Simulation summary

## MnSc2Se2S2 [Cm]
r²SCAN and PBEsol+U results
longitudinal e_max: 0.15 C m⁻²
largest longitudinal piezoelectric charge coefficient: 2.6 pC/N
largest shear piezoelectric strain coefficient: 5.2 pC/N
unsigned hydrostatic piezo coefficient dh: 0.9 pC/N
maximum longitudinal piezoelectric voltage coefficient: 15.7 mV m/N
largest squared thickness coupling factor: 0.1 %